DFT results

Q: What does PET-MAD-S 1.6 (machine-learned potential) give for MgZnSi2N4 (space group Pc, No. 7)?
A: The volume is 10 Å³/atom.